Calculated properties

Task: estimate the result of a mean-field microkinetic model on RPBE//rev-vdW-DF2 (worse than guessing on published processes) for thermal ALD, film: TiN, starting surface: TiN(100), mixed N/Ti termination, pulse sequence: Ti(C6H6)2, H2, NH3 (doses: 10 Pa for 2 s then 100 Pa for 10 s then 100 Pa for 10 s, with 5 s purges) (remark: this model missed its lab check; the model lacks some of a nitride's states, so a lack of growth may be false; growth from the precursor alone may be false; the model has no sink for the precursor's carbon, so any that stays limits growth; no growth of TiN; that may be false, as this functional puts deposition too far uphill).
Answer: net growth per cycle of nitrogen at a deposition temperature of 100 °C 0.00 atoms/nm², net growth per cycle of titanium at a deposition temperature of 100 °C 0.00 atoms/nm², net growth per cycle of nitrogen at a deposition temperature of 200 °C 0.00 atoms/nm², net growth per cycle of titanium at a deposition temperature of 200 °C 0.00 atoms/nm², net growth per cycle of nitrogen at a deposition temperature of 300 °C 0.00 atoms/nm² and net growth per cycle of titanium at a deposition temperature of 300 °C 0.00 atoms/nm²

Task: estimate the result of a mean-field microkinetic model on rev-vdW-DF2 (worse than guessing on published processes) for thermal ALD of TaN on N-terminated ε-TaN(10-11) from TaBr5, then NH3, then H2 (doses: 10 Pa for 2 s then 100 Pa for 10 s then 100 Pa for 10 s, with 5 s purges) (remark: this model missed its lab check; the model lacks some of a nitride's states, so a lack of growth may be false; no growth of TaN; that may be false, as this functional puts deposition too far uphill).
Answer: net growth per cycle of nitrogen at a deposition temperature of 100 °C 0.00 atoms/nm², net growth per cycle of tantalum at a deposition temperature of 100 °C 0.00 atoms/nm², net growth per cycle of nitrogen at a deposition temperature of 200 °C 0.00 atoms/nm² and net growth per cycle of tantalum at a deposition temperature of 200 °C 0.00 atoms/nm²